Calculated properties

crystal  functional  d_min (film–substrate) [Å]  interface dipole [eV]
Pm-3n V3Sn(100) on Pm-3m CsPbCl3(100)  r²SCAN+rVV10  2.29  -0.82